formula; symmetry; method; result
Pt7Y5Se2; I4/mmm; r2SCAN meta-GGA; "density 11.41 g/cm³; energy above competing phases 20 meV/atom; cohesive energy 6.11 eV/atom; states at Fermi level 0.35 per eV per atom"
Li3Cd2SbO6; C2/m; r2SCAN meta-GGA; "density 5.90 g/cm³; cohesive energy 3.95 eV/atom"